With transition-state theory on HSE06-D3(BJ)//r2SCAN+rVV10, we obtain for MoO2Cl2 adsorbed on a full inhibitor layer of (dimethylamino)trimethylsilane (bound by SiMe3(NMe2) + H* → SiC3H9* + C2H7N; 2.5 per nm²) on hydroxylated α-cristobalite SiO₂(101) (4.9 single silanols/nm²) (surface cell area 1.63 nm², p = 10 Pa) (remark: not checked against measurements; with estimated vibrations) a log10 of the equilibrium fractional coverage by the intact molecule at 400 °C, ignoring reactions of -9.3. Calculations on tricarbonyl(2,3-dimethylbutadiene)ruthenium adsorbed on a full inhibitor layer of acetylacetone (enol) (bound by Hacac + NH2* → C5H7O2* + NH3; 3.4 per nm²), less one molecule per cell, on amorphous Si₃N₄ surface with 4.3 NH₂ nm⁻² and 4.3 NH nm⁻² (surface cell area 1.16 nm², p = 10 Pa) with transition-state theory on ωB97M-V//r2SCAN+rVV10 (remark: not checked against measurements; one patch of a glass that a learned potential made; the slab has a lower form; with estimated vibrations) yield a log10 of the equilibrium fractional coverage by the intact molecule at 250 °C, ignoring reactions of -7.1. Calculations on butylamine adsorbed on bare W(110) (1.13 nm² cell, gas at 10 Pa) with transition-state theory on r2SCAN+rVV10 yield a log10 of the equilibrium fractional coverage by the intact molecule at 250 °C, ignoring reactions of 0.0. Calculations on bis(ethylcyclopentadienyl)ruthenium adsorbed on a full inhibitor layer of butanoic acid (bound by nPrCOOH → C4H7O2* + ½ H2; 6.3 per nm²), less one molecule per cell, on bare Ru(0001) (1.57 nm² cell, gas at 10 Pa) with transition-state theory on r2SCAN+rVV10 (remark: not checked against measurements; with estimated vibrations) yield a log10 of the equilibrium fractional coverage by the intact molecule at 250 °C, ignoring reactions of -10.2.